First-principles data

| crystal | space group | system | theory | remark | result |
|---|---|---|---|---|---|
| 3C-silicon carbide | - | F dopant on a C site (F_C), net spin 1 μB at charge +2 and 0 μB at charge +1 | hybrid DFT (HSE06) | one vibration describes it poorly; such values missed their lab check | HR factor, q = +2, starting at the q = +1 geometry 37; effective mode energy in charge state +2, one-dimensional +2/+1 configuration coordinate 28 meV; HR factor, q = +1, starting at the q = +2 geometry 10; effective mode energy in charge state +1, one-dimensional +2/+1 configuration coordinate 34 meV |
| diamond-cubic germanium | Fd3̄m | Bi-As pair (Bi_Ge–As_Ge), net spin 1 μB at charge +1 and 0 μB at charge 0 | DFT (r2SCAN) | one charge is never the lowest (negative U); it has rearranged away from the named sites; one vibration describes it poorly; from an extrapolated curve; such values missed their lab check | HR factor, q = +1, starting at the q = 0 geometry 54; HR factor, q = 0, starting at the q = +1 geometry 51 |
| anatase TiO2 | I41/amd | vacancy of Ti, net spin 0 μB at charge -2 and 1 μB at charge -3, in a metastable form at charge -2 | HISS | one charge is never the lowest (negative U); a lower electronic state was found; one vibration describes it poorly; such values missed their lab check | HR factor, q = -2, starting at the q = -3 geometry 33; effective mode energy in charge state -2, one-dimensional -2/-3 configuration coordinate 94 meV; effective mode energy in charge state -3, one-dimensional -2/-3 configuration coordinate 42 meV |
| α-quartz GeO2 | P3121 | S on O's site, net spin 0 μB at charge +2 and 1 μB at charge +1, in a metastable form at charge +2 | hybrid DFT (HSE06) | the same atoms are lower as another defect; a lower electronic state was found; one vibration describes it poorly; such values missed their lab check | HR factor, q = +2, starting at the q = +1 geometry 67; effective mode energy in charge state +2, one-dimensional +2/+1 configuration coordinate 34 meV; HR factor, q = +1, starting at the q = +2 geometry 180; effective mode energy in charge state +1, one-dimensional +2/+1 configuration coordinate 16 meV |
| hafnium silicate (HfSiO₄) | I4₁/amd | N dopant on an O site (N_O), net spin 0 μB at charge +1 and 1 μB at charge 0 | HISS | one charge is never the lowest (negative U); the same atoms are lower as another defect; the spin is unsure; a lower electronic state was found; one vibration describes it poorly; such values missed their lab check | HR factor, q = +1, starting at the q = 0 geometry 31; effective mode energy in charge state +1, one-dimensional +1/0 configuration coordinate 75 meV; HR factor, q = 0, starting at the q = +1 geometry 140; effective mode energy in charge state 0, one-dimensional +1/0 configuration coordinate 37 meV |
| periclase (magnesium oxide) | - | C dopant on an O site (C_O), net spin 2 μB at charge +2 and 3 μB at charge +1 | hybrid DFT (HSE06) | one charge is never the lowest (negative U); one vibration describes it poorly; from an extrapolated curve; such values missed their lab check | HR factor, q = +2, starting at the q = +1 geometry 22; HR factor, q = +1, starting at the q = +2 geometry 120 |
| hexagonal gallium nitride | - | P-Ca pair (P_N–Ca_Ga), net spin 0 μB at charge +3 and 1 μB at charge +2, in a metastable form at charge +2 | DFT (r2SCAN) | it has rearranged away from the named sites; one charge is never the lowest (negative U); the same atoms are lower as another defect; one vibration describes it poorly; from an extrapolated curve; such values missed their lab check | HR factor, q = +3, starting at the q = +2 geometry 30; HR factor, q = +2, starting at the q = +3 geometry 58 |
| cuprous oxide (Cu₂O) | Pn3̄m | Cl dopant on an O site (Cl_O), net spin 1 μB at charge 0 and 0 μB at charge -1, in a metastable form at charge 0 | hybrid DFT (HSE06) | it has rearranged away from the named sites; one charge is never the lowest (negative U); one vibration describes it poorly; such values missed their lab check | HR factor, q = 0, starting at the q = -1 geometry 30; effective mode energy in charge state 0, one-dimensional 0/-1 configuration coordinate 8 meV; HR factor, q = -1, starting at the q = 0 geometry 28; effective mode energy in charge state -1, one-dimensional 0/-1 configuration coordinate 7 meV; PL band width W(0 K) for electron capture by the 0 state 0.13 eV; luminescence band width at 0 K for capture of a hole by the defect with charge -1 0.13 eV |
| monoclinic hafnium oxide | - | interstitial Fe atom (Feᵢ), net spin 3 μB at charge +1 and 2 μB at charge 0 | DFT (r2SCAN) | one vibration describes it poorly; such values missed their lab check | HR factor, q = +1, starting at the q = 0 geometry 51; effective mode energy in charge state +1, one-dimensional +1/0 configuration coordinate 13 meV; HR factor, q = 0, starting at the q = +1 geometry 49; effective mode energy in charge state 0, one-dimensional +1/0 configuration coordinate 17 meV |
| low quartz (silica) | - | H-F pair (Hᵢ–F_O), net spin 0 μB at charge +2 and 1 μB at charge +1, in a metastable form at charge +1 | HISS | one charge is never the lowest (negative U); the pair isn't bound at some charges; one vibration describes it poorly; such values missed their lab check | HR factor, q = +2, starting at the q = +1 geometry 86; effective mode energy in charge state +2, one-dimensional +2/+1 configuration coordinate 33 meV; effective mode energy in charge state +1, one-dimensional +2/+1 configuration coordinate 18 meV; luminescence band width at 0 K for capture of a hole by the defect with charge +1 0.55 eV |